Simulation summary

At the HSEsol level, a neutral zinc vacancy (V_Zn) (14-fold site) in Cu3MgZn9 in P-1 (26-atom cell) shows a density of states within about 0.4 eV of the Fermi level of 0.178 states/eV per atom. At the r²SCAN level, NbZn5Zr4 in P4/mmm shows a density of states within about 0.4 eV of the Fermi level of 0.544 states/eV per atom. According to GGA-PBEsol, the (10-10) surface of Ag2IrY3 in P-3m1 (8.6 Å film) has a density of states within about 0.2 eV of the Fermi level of 0.712 states/eV per atom. At the r²SCAN level, Co2Fe3Ge3Ni in Amm2 shows an energy of formation of -0.02 eV per atom. According to mBEEF, lead replacing indium (Pb_In) in Ba2In2O5 in C2/m (1 in 8) has a net spin moment of the cell of 1 μB and a largest spin moment on one atom of 0.238 μB. According to GGA-PBEsol, the (100) surface of GeIr in Pnma (5.6 Å film) has a work function of 5.02 eV. According to HSE, zirconium replacing scandium (Zr_Sc) in Br6KNa2Sc in R3 (1 in 4) has a lattice constant a of 7.462 Å, a lattice constant c of 20.28 Å, a mean distance from the doped site to its 6 nearest neighbours of 2.721 Å and a change in volume per atom of 0.448 %. According to r²SCAN, neutral copper on the titanium site (Cu_Ti) in AgAlCuTi in P4mm (32-atom cell) has a density of states within about 0.4 eV of the Fermi level of 0.538 states/eV per atom. According to PBEsol+DMFT, MnPdTe2 in R3m has a largest lasting moment of a d shell in the paramagnet of 3.755 μB and a largest instantaneous moment of a d shell of 3.882 μB. According to PET-OMat-S+D3(BJ) (machine-learned potential), mercury replacing cadmium (Hg_Cd) (site 1 of 4) in Cd4Mg3Se2Te5 in P1 (1 in 8) has a substitution energy of 0.58 eV. According to GGA-PBEsol, a neutral As vacancy (site 2 of 4) in GaAl3As4 in R3m (under -2% of biaxial strain in the (0001) plane ({111} on the underlying cubic axes), 32-atom cell) has a mean outward shift of the defect site's first shell of neighbours of -0.248 Å and a largest shift of a host atom of 0.419 Å. At the LDA level, the (11-20) surface of GaHSiSr in P3m1 (4.2 Å film) shows an electron affinity of 3.42 eV. At the SG4 level, GeSSe3Zr in Cmc21 (remark: doubtful) shows a mean electronic relative permittivity of 9.449 and a long-wavelength refractive index (mean over directions) of 3.074. According to SevenNet-l3i5 (machine-learned potential), Ag3AuSn4 in Cmce has an energy of formation of -0.03 eV per atom. According to GGA-PBEsol, a neutral palladium vacancy (V_Pd) (site 1 of 3) in Ge3La2Pd4Si in P-4m2 (30-atom cell) has a density of states within about 0.4 eV of the Fermi level of 0.561 states/eV per atom. At the optB88-vdW level, Ge7Ni3Pt5Si in Pm shows a density of states within about 0.4 eV of the Fermi level of 0.322 states/eV per atom. At the r²SCAN level, Ag2GeSi3Zr2 in P-4m2 shows a density of states within about 0.4 eV of the Fermi level of 0.381 states/eV per atom and an energy of mixing from ZrAgGe2 and ZrAgSi2 in the P4/nmm structure of 9.391 meV/atom. At the LDA level, the (010) surface of Fe3B in Pnma (6.5 Å film) shows a calculated band gap of 0.00 eV. At the GGA-PBEsol level, As2In3P in I-4m2 shows a volume of 27.1 Å³ per atom. At the LDA level, AlAsIn3P2Sb in Cm (remark: doubtful: the gap is so narrow that the bands may be inverted) shows a mean electron mass of 0.05 electron masses. According to HSE, the (100) surface of As2MgZr2 in P4/mbm (14.6 Å film) has a calculated band gap of 0.00 eV. According to PBEsol+DMFT, the (110) surface of Si6VW2 in I4/mmm (4.5 Å film) has a largest lasting moment of a d shell in the paramagnet of 0.778 μB, a largest instantaneous moment of a d shell of 2.038 μB and a mass enhancement of the quasiparticles of 1.261. According to r²SCAN, the (110) surface of BCdLiO3 in P-1 (8.8 Å film) has an ionization potential of 5.51 eV. At the GGA-PBEsol level, gallium replacing aluminum (Ga_Al) in Al3NZr5 in P63/mcm (1 in 12) shows a substitution energy of -0.50 eV. At the r²SCAN+rVV10 level, neutral molybdenum on the tantalum site (Mo_Ta) (site 2 of 2) in MoS8Ta2Zr in Pmm2 (24-atom cell) shows a mean outward shift of the defect site's first shell of neighbours of -0.028 Å and a largest shift of a host atom of 0.029 Å. At the HSE level, the (101) surface of Ge2NbNi in P4/nmm (10.1 Å film) shows a net moment of 0.19 μB per atom. According to HISS+SOC, neutral interstitial selenium (Se_i) in Ga4In4SSe7 in P1 (32-atom cell) has a calculated widest gap near the Fermi level of 1.552 eV and a calculated gap between filled and empty levels of 1.552 eV. At the vdW-DF-cx level, the (11-20) surface of LaSF in P-6m2 (8.2 Å film) shows an ionization potential of 5.43 eV. According to optB86b-vdW, AcHO2 in P21 (remark: doubtful: it includes the strain energy of another functional's geometry) has an energy of formation of -2.71 eV per atom. According to SevenNet-l3i5 (machine-learned potential), Nb4Pt in Fmmm has an energy of formation of -0.21 eV per atom. At the GGA-PBEsol level, the (001) surface of Nb2Ta8Zr in C2/m (14.3 Å film) shows a surface energy of 2.76 J/m². At the HSE level, Cl substituting for Se (site 3 of 3) in Cd4Se3Te in Pm (1 in 12) shows a calculated widest gap near the Fermi level of 1.127 eV and a calculated gap between filled and empty levels of 0.000 eV.